{"compound": "α-quartz SiO2", "space_group": "P3221", "system": "Ir on Si's site, charge 0, spin 3/2, about C1 symmetry, nucleus: O with 1 Si at 1.61 Å and 1 Ir at 1.84 Å, 1.84 Å from the atom with the most spin", "method": "HSE", "integrated p spin density inside the atomic PAW sphere [electrons]": 0.201}
{"compound": "Al/Sc-terminated Al3Sc(111) with one Sc atom 0.2 Å below the surface replaced by Ir", "method": "r2SCAN+rVV10 on rescaled rev-vdW-DF2 geometries", "remark": "the same calculation in rev-vdW-DF2 missed its lab check on pure metals", "substitution energy of Ir for Sc relative to bulk Ir and bulk Sc [eV]": 0.30, "E_seg (vs. equivalent site 4.9 Å deep, negative when this site is preferred) [eV]": -1.18}
{"compound": "Al8Mo3", "space_group": "C2/m", "system": "0.2 at.% excess Al, cell with β = 101°", "method": "r2SCAN + transition-state theory with r2SCAN vibrations", "remark": "this method missed its lab check on diffusion in compounds; a lower path may exist; uses lower magnetic states in which it wasn't relaxed", "diffusion activation energy Q in the c direction at 300 °C for net transport of entire formula units (not tracer diffusion) [eV]": 4.85, "log10 of the mass-transport (not tracer) diffusion coefficient of whole formula units in cm²/s at 100 °C along the c axis": -65.5, "log10 of the mass-transport (not tracer) diffusion coefficient of whole formula units in cm²/s at 300 °C along the c axis": -42.6, "log10 of the mass-transport (not tracer) diffusion coefficient of whole formula units in cm²/s at 400 °C along the c axis": -36.3, "pre-exponential term of the formula-unit diffusion coefficient for net transport in the c direction (not a tracer diffusivity) [cm²/s]": 1, "ΔV* of the net-transport diffusivity of whole formula units (not tracer), along c [atomic volumes]": 0.97}
{"compound": "GaP", "space_group": "F-43m, #216", "system": "90° partial dislocation of Shockley type, Burgers vector 1/6⟨112⟩, line along ⟨110⟩, glide plane (111), core structure: glide set, with the double-period reconstruction, dipole array with cores 19 Å apart", "method": "HSE06 on r2SCAN geometries", "remark": "not checked against measurements", "average line energy of the Ga- and P-terminated dislocation cores, sum of core, elastic strain and fault terms [eV/Å]": 0.630}
{"compound": "the reaction O2* → 2 O* on Al-terminated RuAl(100) precovered with 16.7 O per nm²", "system": "1.07 nm² cell", "method": "rev-vdW-DF2", "remark": "this method missed its lab check on clean surfaces' barriers; the surface itself rearranges; the layer rearranges into a lower form than its reference; it may split as it lands; the layer has a lower arrangement that the search missed; the barrier may be too high, as the path starts above the reactants' lowest state; counts from the reactant's rearranged layer; the top may be too high, as its layer is in a higher form than the reactant's; no saddle was found on the path", "E_a along the proposed path (from the adsorbed reactant) [eV]": 0.26}
{"compound": "amorphous InGaZnO_x (In/Ga/Zn molar ratio 4/2/3)", "system": "O atom (bonded to 1 In and 2 Ga at 1.85 to 2.08 Å), defect-free, melt-quenched sample 1", "method": "r2SCAN with semicore states", "remark": "such values missed their lab check; a learned potential made the glass", "¹⁷O quadrupole coupling C_Q (eQV_zz/h) [MHz]": 5.63}
{"compound": "amorphous In-Ga-Zn oxide (In:Ga:Zn = 1:1:2)", "system": "O atom (bonded to 2 In, 1 Ga and 1 Zn; 3.40 Å from the defect) at interstitial H (charge -1; as a hydroxyl; nearest metals Zn at 2.5 Å, In at 2.6 Å, Zn at 2.6 Å, Zn at 2.9 Å and Zn at 3.0 Å)", "method": "r²SCAN", "remark": "such values missed their lab check; a learned potential made the glass; it may ionize in a larger cell; metals trap two of the electrons, and in HSE06 such forms are almost never as stable as charge +1; includes a lasting rearrangement of the glass; the sign means little, as η is near 1", "¹⁷O quadrupole coupling C_Q (eQV_zz/h) [MHz]": 3.27, "asymmetry parameter η of the electric field gradient tensor": 0.95}
{"compound": "beta-Si3N4", "space_group": "P6_3/m, #176", "system": "Ge substituting for Si complexed with C substituting for Si, charge -2, atom: C with 3 N at 1.48 to 1.51 Å and 1 Si at 1.94 Å, part of the defect", "method": "HSE06 ΔSCF on r2SCAN geometries", "remark": "such values missed their lab check", "C 1s BE shift referenced to the carbon-on-silicon defect with charge 0 [eV]": -4.78}
{"compound": "homogeneous gas reaction WO2Cl2 + SiCl2 → WO2(SiCl3)Cl (bond insertion)", "method": "CCSD(T)//ωB97X-D3(BJ)", "remark": "the same calculation in ωB97M-V missed its lab check on transition metals' reaction enthalpies", "ΔH_rxn at 298 K [kJ/mol]": -111.3}
{"compound": "the gas-phase dissociative electron attachment e⁻ + SnH3(NiPr2) → SnH3 + NiPr2⁻", "method": "B2GP-PLYP-D3(BJ)//ωB97X-D3(BJ)", "remark": "not checked against measurements", "thermodynamic energy threshold E_thr at 0 K [eV]": 1.83}
{"compound": "AlCl2I on Al/Ni-terminated NiAl(110)", "method": "rev-vdW-DF2", "remark": "a pose with a barely broken bond is lower; some starts fell apart, so it may be short-lived", "shortest adsorbate-to-substrate Al–Ni bond distance [angstrom]": 2.31, "d_min(Al_ads-Al_surf) [angstrom]": 3.04, "shortest adsorbate-to-substrate Cl–Al bond distance [angstrom]": 2.59, "shortest adsorbate-to-substrate I–Ni bond distance [angstrom]": 2.78, "maximum Al-Cl bond length within the adsorbate [angstrom]": 2.23, "d(Al–I) in the adsorbate [angstrom]": 2.72}
{"compound": "oxygen vacancy near the a-SiO2/a-InGaZnO4 interface", "system": "5.5 Å into the amorphous SiO2 from interface 1, total charge 0, reaction: Si-Si + H2 → Si-H + H-Si", "method": "HISS", "remark": "one path at one site in one model; may include a change elsewhere in the stack; not checked against measurements", "ΔE‡ (forward) [eV]": 2.43, "energy of the transition state relative to the final state [eV]": 2.93, "energy change of the reaction (products minus reactants) [eV]": -0.49}
{"compound": "the Si vacancy on Si-terminated C49 ZrSi2(021)", "system": "top atoms shifted to the lowest form found in the cut's own cell", "method": "GGA-PBEsol", "remark": "the same calculation in r2SCAN missed its lab check on pure metals' adatoms; a lower path may exist; uses lower magnetic states in which it wasn't relaxed", "activation energy for migration across [100] [eV]": 2.06, "E_a of diffusion ⊥ [100], formation energy included, stoichiometric crystal at 300 °C [eV]": 2.93}
{"compound": "Ga3≡N• dangling bond near the Si3N4/polar Al0.25Ga0.75N interfaces", "system": "0.9 Å into the Al0.25Ga0.75N from interface 2, the N face, (000-1), of Al0.25Ga0.75N against Si3N4, total charge 0, reaction: N• + H2 → N-H + H", "method": "r2SCAN + harmonic transition-state theory", "remark": "one path at one site in one model; the released atom ends up bonded, not free; only H's modes are counted; no tunnelling; not checked against measurements", "factor by which the reverse reaction is faster with hydrogen than with deuterium at 125 °C": 2.8, "factor by which the reverse reaction is faster with hydrogen than with deuterium at 400 °C": 1.8}
{"compound": "acac* + HCOOH* → Hacac* + HCOO* on Ru(0001)", "system": "Hacac: acetylacetone (enol), acac: acetylacetonate", "method": "rev-vdW-DF2", "remark": "this method missed its lab check", "ΔE‡ from the separately adsorbed reactants [eV]": 0.04}
{"compound": "hydrogen-covered silicon (001)-2×1 surface with its in-plane lattice parameter changed by +3.0%", "system": "reaction H* + H* → H2(g) (recombinative desorption; both atoms leave one Si atom) with both atoms from the first of two neighbouring top atoms that aren't dimerised (SiH-H and SiH-H), 2.51 nm² surface cell", "method": "r2SCAN+rVV10", "remark": "not checked against measurements", "reaction energy with products at infinite separation [eV]": 1.83, "ΔE_r to the adsorbed product state, prior to desorption [eV]": 1.93}